Calculated properties

RaS (space group Fm-3m) by PBE -> volume 36.4 Å³/atom
LiNi2Si (lithium nickel silicide) (space group Fm-3m) by PBE -> volume 10.7 Å³/atom
AgNiF3 (space group Pmn21) by r2SCAN+U -> volume 12.6 Å³/atom
Mg2CdAs2 (magnesium cadmium arsenide) (space group Cm) by r2SCAN+rVV10 -> volume 21.7 Å³/atom